We ran DFT (LDA) on CuNi3Ti2 (space group P-3m1) and found that its density of electronic states g(E) within roughly 0.4 eV on either side of the Fermi level is 0.884 states/eV per atom.
When Heusler AlRu2Nb is calculated with DFT-r2SCAN, the density of electronic states g(E) within roughly 0.4 eV on either side of the Fermi level is 0.080 states/eV per atom.